Computed values

With DFT-r2SCAN, we obtain for interstitial Cu at the core of the 30° Shockley partial dislocation with Cd core atoms in cubic CdTe in F-43m (Burgers vector 1/6⟨112⟩, line along ⟨110⟩, glide plane (111), core structure: glide set, unreconstructed, one defect per 18.5 Å of line) a shortest bond length of Cu at the dislocation core in the +1 charge state of 2.61 Å, a net atomic charge of Cu at the dislocation core from Löwdin population analysis, charge state +1 of 0.50 e, a distance of the lowest-energy site from the dislocation core centre, charge state +1 of 13.1 Å and a percentage excess in Voronoi volume, in the pristine core, at its preferred site in charge state +1 of -0.2 %.